Within PET-OMat-S+D3(BJ) (machine-learned potential), ZrS2 (P-3m1) (-2.25% biaxial strain in the (0001) plane) is found to have a total energy per atom referenced to zero strain of 10.65 meV/atom and an avg. in-plane stress (+ = tension) of -3.728 GPa. Within WC, BaMnO3 (P63mc) (-0.75% biaxial strain in the (0001) plane) is found to have a net spin moment of 0.6 μB/atom. Within PET-OMAD-S (machine-learned potential), CSi₂ (#156) is found to have a mean atomic volume of 13 Å^3/atom. Within DFT-r2SCAN, Sn₄Ge₂HfSiO₁₆ (#69) (+3.6% shear deformation between [001] and [010]) is found to have a mean NN distance of 1.929 angstrom, a shortest Ge nearest-neighbour distance of 1.886 angstrom and a d_max from Ge to its first coordination shell of 2.018 angstrom. Within GFN1-xTB (tight binding), WMoS₂Se₂ (#6) ([100] axis strained by +4.5%, remaining dimensions unchanged) is found to have a total energy per atom referenced to zero strain of 16.96 meV/atom and a σ_uniaxial (tensile > 0) of 6.334 GPa. Li₃LaBi₂ (#164) (under biaxial strain of +1% in the (0001) plane) was studied in PBE+D3(BJ), where its theoretical energy gap equals 0.0 eV. Within DFT-PBE, PtCoGeSi (#31) is found to have an enthalpy of formation of -0.5 eV atom⁻¹. Within DFT (LDA), AlCu (#187) is found to have a DOS within ~0.2 eV of E_F of 0.225 states/eV per atom and a Fermi velocity averaged over the Fermi surface of 8.205 10⁵ m/s. fluorite TiO2 (Fm-3m) was studied in DFT-PBE (remark: doubtful: it includes the strain energy of another functional's geometry), where its relative energy E_rel (reference: P21/c structure) equals 233.8 meV/atom. Ga₃PAs₂ (#44) was studied in DFT-PBE, where its mean atomic volume equals 23 Å^3/atom. Within WC, rock-salt AlP (#225) is found to have a DOS within ~0.2 eV of E_F of 0.328 states/eV per atom and a Fermi velocity averaged over the Fermi surface of 6.631 10⁵ m/s. GeSiN₂O (#8) (under biaxial strain of -1% in the (001) plane) was studied in PBE+D3(BJ), where its total energy per atom referenced to zero strain equals 2.337 meV/atom and its avg. in-plane stress (+ = tension) equals -2.645 GPa. K₂FCl (#123) was studied in DFT-HSE06, where its theoretical energy gap equals 7.0 eV. Within MACE-MPA-0 (machine-learned potential), Ir₂Co₅Ni (#12) (uniaxially strained by -0.8% along [100]) is found to have a total energy per atom referenced to zero strain of 0.847 meV/atom and a σ_uniaxial (tensile > 0) of -2.808 GPa. Within DFT-PBE, WN₂ (#227) (uniaxially strained by +1.5% along [001]) is found to have a CBM effective mass of 0.15 m0. Within DFT-PBEsol, Ga₂AlN₃ (#8) (under biaxial strain of +3% in the (100) plane) is found to have a mean atomic volume of 11 Å^3/atom.